Simulation summary

* Al5InAs5Sb [Cm, no. 8], -0.8% uniaxial deformation along [010]: HSE06 lattice constant a 13.68 Å, lattice constant b 4.084 Å, lattice constant c 11.71 Å, density 4.192 g/cm³, mean distance to the nearest neighbour 2.481 Å, shortest distance from Al to its first shell of neighbours 2.422 Å